First-principles data

Task: estimate the rev-vdW-DF2//r2SCAN+rVV10 result for MoO2Cl2 adsorbed on a full inhibitor layer of butanethiol (bound by BuSH → C4H9S* + ½ H2; 5.7 per nm²) on O-precovered Ru(0001) (θ = 0.25 ML, hcp hollows, 2×2 structure) (1.76 nm² supercell) (remark: not checked against measurements).
Answer: molecular ΔE_ads (negative for binding) -0.50 eV

Task: estimate the optB88-vdW//r2SCAN+rVV10 result for triisobutylaluminium adsorbed on a full inhibitor layer of (dimethylamino)trimethylsilane (bound by SiMe3(NMe2) → SiC5H14N* + ½ H2; 2.0 per nm²) on bare tungsten(110) (1.48 nm² supercell) (remark: not checked against measurements).
Answer: molecular ΔE_ads (negative for binding) -1.05 eV

Q: What does r2SCAN+rVV10 give for bis(cyclopentadienyl)ruthenium adsorbed on NH2-functionalized α-cristobalite SiO2(101) (4.9 groups nm⁻²) (1.63 nm² supercell) (remark: not checked against measurements; the slab has a lower form; the surface is metastable, as it has a lower form)?
A: The molecular ΔE_ads (negative for binding) is -0.81 eV.

Q: What does rev-vdW-DF2//r2SCAN+rVV10 give for tris(methylcyclopentadienyl)yttrium adsorbed on a full inhibitor layer of butanethiol (bound by BuSH → C4H9S* + ½ H2; 5.6 per nm²), less one molecule per cell, on bare TiN(100) (1.78 nm² cell) (remark: not checked against measurements; its electronic state is in doubt; the reference layer relaxed to a lower form)?
A: The molecular ΔE_ads (negative for binding) is -0.57 eV.

Q: What does optB88-vdW//r2SCAN+rVV10 give for H2 adsorbed on a-HfO2/O-Ru(EtCp)* with 6.7 OH nm⁻², formed via O-H* + Ru(EtCp)(NC4H4) → O-Ru(EtCp)* + pyrrole (1.19 nm² supercell) (remark: not checked against measurements; one patch of a glass that a learned potential made)?
A: The molecular ΔE_ads (negative for binding) is -0.15 eV.

Q: What does r2SCAN+rVV10 give for tricarbonyl(trimethylenemethane)ruthenium adsorbed on a full inhibitor layer of 1,3-diisopropylimidazol-2-ylidene (bound by IiPr → IiPr*; 1.3 per nm²), less one molecule per cell, on bare copper(111) (1.48 nm² supercell) (remark: not checked against measurements)?
A: The molecular ΔE_ads (negative for binding) is -1.12 eV.

Task: estimate the optB88-vdW//r2SCAN+rVV10 result for tricarbonyl(trimethylenemethane)ruthenium adsorbed on a full inhibitor layer of (dimethylamino)trimethylsilane (bound by SiMe3(NMe2) → SiC3H9* + C2H6N*; 1.1 per nm²) on O-precovered Mo(110) (θ = 0.5 ML, threefold hollows, 2×1 structure) (1.82 nm² supercell) (remark: not checked against measurements).
Answer: molecular ΔE_ads (negative for binding) -0.80 eV

Q: What does optB88-vdW//r2SCAN+rVV10 give for H2 adsorbed on β-Si3N4(0001) with 6.0 OH and 6.0 NH per nm², carrying the product of O-H* + Mo(NMe2)4 → O-Mo(NMe2)3* + HNMe2 (1.50 nm² cell) (remark: not checked against measurements; a bond of the adsorbed molecule is much longer than in the gas; the precursor's own reaction is doubtful; the slab has a lower form)?
A: The molecular ΔE_ads (negative for binding) is 0.04 eV.

Task: estimate the optB88-vdW//r2SCAN+rVV10 result for tricarbonyl(trimethylenemethane)ruthenium adsorbed on a full inhibitor layer of acetic acid (bound by AcOH → C2H3O2* + ½ H2; 7.2 per nm²) on bare platinum(111) (1.67 nm² supercell) (remark: not checked against measurements).
Answer: molecular ΔE_ads (negative for binding) -0.44 eV

Task: estimate the r2SCAN+rVV10 result for bis(acetylacetonato)dioxomolybdenum adsorbed on a full inhibitor layer of acetylacetone (enol) (bound by Hacac + OH* → C5H7O2* + H2O; 3.6 per nm²) on a-Al2O3 (7.2 OH/nm²) (1.11 nm² supercell) (remark: not checked against measurements; crowded by its periodic images; one patch of a glass that a learned potential made; the slab has a lower form).
Answer: molecular ΔE_ads (negative for binding) -0.76 eV